First-principles data

We ran HSE06 on a pair made of a strontium dopant on a hafnium site and a tantalum dopant on a hafnium site in ordered Hf0.5Zr0.5O2 [#7] (polar orthorhombic phase, Hf and Zr in alternate (001) planes, charge -2, spin 1/2, about C1 symmetry, nucleus: Sr with 8 O at 2.26 to 3.08 Å, part of the defect, 3.52 Å from the atom with the most spin) (remark: the sign means little, as η is near 1) and found that its nuclear quadrupole coupling constant of ⁸⁷Sr is -45.5 MHz and its asymmetry parameter η is 0.97.
When a palladium dopant on a titanium site in tetragonal strontium titanate (charge -1, spin 1/2, about C1 symmetry, nucleus: Sr with 12 O at 2.56 to 2.90 Å, 3.39 Å from the atom with the most spin) is calculated with PBEsol on HSE06 geometries (remark: some of the distortion may be the host's own; the sign means little, as η is near 1), the nuclear quadrupole coupling constant of ⁸⁷Sr is -11.7 MHz.